Computed values

When Ir substituting for Zr in rock-salt ZrC (Fm-3m) (1 in 16) is calculated with DFT (PBEsol), the a-axis lattice constant is 4.644 Å, the average nearest-neighbor distance at the 6-coordinate dopant site is 2.306 Å and the ΔV/V (per-atom volumes) is -1.585 %.
When Ca2BiI (No. 166) is calculated with DFT (r2SCAN), the a-axis lattice constant is 4.690 Å and the cell parameter along the c axis is 22.71 Å.
We ran DFT (r2SCAN) on Ta3Nb3AsP5 (No. 1) and found that its a-axis lattice constant is 3.345 Å, its cell length b is 3.356 Å and its cell parameter along the c axis is 17.40 Å.
We ran DFT (r2SCAN) on substitutional As on the Nb site in A15 Nb3Ge (site fraction 1/24) and found that its a-axis lattice constant is 5.147 Å, its average nearest-neighbor distance at the 14-coordinate dopant site is 3.033 Å and its ΔV/V (per-atom volumes) is 0.028 %.
When substitutional Sr on the La site (site 1 of 2) in La4MnOSe6 (No. 186) (site fraction 1/8) is calculated with DFT (r2SCAN), the a-axis lattice constant is 9.844 Å, the cell parameter along the c axis is 7.070 Å, the average distance from the dopant site to its nearest neighbor is 2.535 Å and the ΔV/V (per-atom volumes) is 0.157 %.
When Ga4NP2Sb (No. 42) is calculated with hybrid DFT (HSE06) (remark: doubtful: the cell may not be fully relaxed), the a-axis lattice constant is 7.665 Å, the cell length b is 7.668 Å, the cell parameter along the c axis is 10.50 Å, the crystal density is 5.129 g/cm3, the average nearest-neighbor distance is 2.170 Å and the mean P–neighbor distance (4 nearest neighbors) is 2.382 Å.
We ran DFT (r2SCAN) on substitutional Co on the Pd site (6-fold site) in Pd2Ge3 (No. 62) (12.5% Co doping) and found that its a-axis lattice constant is 16.72 Å, its cell length b is 3.179 Å, its cell parameter along the c axis is 6.307 Å, its average nearest-neighbor distance at the 6-coordinate dopant site is 2.368 Å and its ΔV/V (per-atom volumes) is -2.688 %.
We ran hybrid DFT (HSE06) on Cd3SSeTe (No. 9) and found that its a-axis lattice constant is 13.13 Å, its cell length b is 7.596 Å, its cell parameter along the c axis is 8.364 Å, its crystal density is 5.370 g/cm3, its average nearest-neighbor distance is 2.617 Å and its angle between the a and c axes of the conventional cell is 121.4 degrees.
When Nb2MoGa2 (No. 127) is calculated with DFT (r2SCAN), the a-axis lattice constant is 6.761 Å, the cell parameter along the c axis is 3.533 Å, the crystal density is 8.662 g/cm3, the average nearest-neighbor distance is 2.545 Å and the shortest nearest-neighbor distance is 2.447 Å.
We ran r2SCAN+D3(BJ) on substitutional Na on the Nb site (site 1 of 3) in 4Ha-NbSe2 (site fraction 1/16) and found that its a-axis lattice constant is 3.481 Å, its cell parameter along the c axis is 25.24 Å, its average nearest-neighbor distance at the 6-coordinate dopant site is 2.742 Å and its ΔV/V (per-atom volumes) is 0.763 %.
We ran DFT (r2SCAN) on substitutional S on the Se site (site 2 of 3) in Pb6Se5Te (No. 47) (site fraction 1/20) and found that its a-axis lattice constant is 4.399 Å, its cell length b is 6.254 Å, its cell parameter along the c axis is 13.21 Å, its average nearest-neighbor distance at the 6-coordinate dopant site is 3.058 Å and its ΔV/V (per-atom volumes) is -0.411 %.
We ran DFT (r2SCAN) on substitutional Ga on the Zn site in ordered Mg0.5Zn0.5Ni2 (No. 216) (site fraction 1/4) and found that its a-axis lattice constant is 6.649 Å, its average nearest-neighbor distance at the 16-coordinate dopant site is 2.785 Å and its ΔV/V (per-atom volumes) is 0.178 %.
We ran DFT (r2SCAN) on Sr2Pt2Pd2P3 (No. 119) and found that its a-axis lattice constant is 4.212 Å, its cell parameter along the c axis is 19.20 Å, its crystal density is 8.495 g/cm3, its average nearest-neighbor distance is 2.565 Å and its shortest nearest-neighbor distance is 2.354 Å.
We ran DFT (r2SCAN) on BaPd6Si4 (No. 187) and found that its a-axis lattice constant is 7.097 Å and its cell parameter along the c axis is 4.094 Å.
When substitutional Fe on the Ni site in Ca3NiGa3 (No. 2) (site fraction 1/4) is calculated with DFT (PBEsol), the a-axis lattice constant is 4.188 Å, the cell length b is 5.884 Å, the cell parameter along the c axis is 13.77 Å, the average nearest-neighbor distance at the 4-coordinate dopant site is 2.409 Å and the ΔV/V (per-atom volumes) is 0.162 %.
When substitutional Cd on the Ga site in Sc5Ru4Ga (No. 123) (site fraction 1/4) is calculated with DFT (r2SCAN), the a-axis lattice constant is 3.233 Å, the cell parameter along the c axis is 16.23 Å, the average nearest-neighbor distance at the 14-coordinate dopant site is 3.092 Å and the ΔV/V (per-atom volumes) is 0.930 %.
When NbP (P21/m) is calculated with DFT (r2SCAN), the a-axis lattice constant is 3.201 Å, the cell length b is 4.323 Å, the cell parameter along the c axis is 4.733 Å, the crystal density is 6.675 g/cm3, the average nearest-neighbor distance is 2.512 Å and the mean Nb–neighbor distance (7 nearest neighbors) is 2.620 Å. In the lab, NbP (β, I41md) shows a density of 6.48 g/cm³.
When Mn3FeAl4 (P4/mmm) is calculated with DFT (PBEsol), the a-axis lattice constant is 2.825 Å and the cell parameter along the c axis is 12.24 Å.
We ran DFT (r2SCAN) on substitutional Pb on the Ag site in Co2NiAg (No. 139) (site fraction 1/9) and found that its a-axis lattice constant is 3.590 Å, its cell parameter along the c axis is 7.813 Å, its average nearest-neighbor distance at the 12-coordinate dopant site is 2.668 Å and its ΔV/V (per-atom volumes) is 1.278 %.
We ran DFT (r2SCAN) on Au3Ag (No. 65) and found that its a-axis lattice constant is 5.849 Å, its cell length b is 8.268 Å and its cell parameter along the c axis is 2.887 Å.
We ran hybrid DFT (HSE06) on substitutional As on the O site (site 2 of 2) in jimboite (Mn3B2O6) (site fraction 1/24) (remark: not the ground state) and found that its a-axis lattice constant is 4.691 Å, its cell length b is 5.746 Å, its cell parameter along the c axis is 8.879 Å, its average distance from the dopant site to its nearest neighbor is 1.996 Å and its ΔV/V (per-atom volumes) is 3.645 %.
We ran DFT (r2SCAN) on K substituting for Ra in RaAs3 (C2/m) (1 in 8) and found that its a-axis lattice constant is 10.45 Å, its cell length b is 7.841 Å, its cell parameter along the c axis is 6.281 Å, its average nearest-neighbor distance at the 10-coordinate dopant site is 3.582 Å and its ΔV/V (per-atom volumes) is -0.696 %.
We ran DFT (r2SCAN) on substitutional Mn on the Ta site in trirutile ZnTa2O6 (site fraction 1/8) and found that its a-axis lattice constant is 4.716 Å, its cell parameter along the c axis is 9.154 Å, its average nearest-neighbor distance at the 6-coordinate dopant site is 1.915 Å and its ΔV/V (per-atom volumes) is -1.857 %.
When NbNi3 (No. 166) is calculated with DFT (r2SCAN), the a-axis lattice constant is 5.094 Å, the cell parameter along the c axis is 19.33 Å, the crystal density is 9.251 g/cm3, the average nearest-neighbor distance is 2.511 Å and the shortest nearest-neighbor distance is 2.473 Å.
We ran DFT (r2SCAN) on Y3AlN (Cmcm) and found that its a-axis lattice constant is 3.601 Å, its cell length b is 12.72 Å, its cell parameter along the c axis is 9.641 Å, its crystal density is 4.628 g/cm3, its average nearest-neighbor distance is 2.577 Å and its shortest nearest-neighbor distance is 2.430 Å.
When substitutional Nb on the Zr site in ordered Hf1.5Zr0.5CS (No. 156) (site fraction 1/4) is calculated with DFT (r2SCAN), the a-axis lattice constant is 3.381 Å, the cell parameter along the c axis is 11.99 Å, the average nearest-neighbor distance at the 3-coordinate dopant site is 2.264 Å and the ΔV/V (per-atom volumes) is -0.762 %.
When a 2D form of Ge18S18AsSe17 is calculated with DFT (r2SCAN), the a-axis lattice constant is 20.93 Å, the cell length b is 22.10 Å and the distance between the outermost atomic planes is 3.410 Å.
When ZrSnTe4 (No. 10) is calculated with r2SCAN+D3(BJ), the a-axis lattice constant is 6.680 Å, the cell length b is 3.980 Å, the cell parameter along the c axis is 7.300 Å, the crystal density is 6.164 g/cm3, the average nearest-neighbor distance is 2.913 Å and the angle between the a and c axes of the conventional cell is 90.32 degrees.
When substitutional Mg on the Cr site in KCrS2 (No. 160) (site fraction 1/7) is calculated with DFT (r2SCAN), the a-axis lattice constant is 3.640 Å, the cell parameter along the c axis is 21.64 Å, the average nearest-neighbor distance at the 6-coordinate dopant site is 2.590 Å and the ΔV/V (per-atom volumes) is 1.034 %.
We ran DFT (r2SCAN) on CdAl4As4Se (No. 160) and found that its a-axis lattice constant is 4.051 Å and its cell parameter along the c axis is 50.34 Å.
We ran DFT (r2SCAN) on Cd4Hg2Se5Te (No. 156) and found that its a-axis lattice constant is 4.399 Å and its cell parameter along the c axis is 21.57 Å.
We ran DFT (r2SCAN) on Sr2LaFe3O9 (No. 164) and found that its a-axis lattice constant is 5.444 Å and its cell parameter along the c axis is 6.662 Å.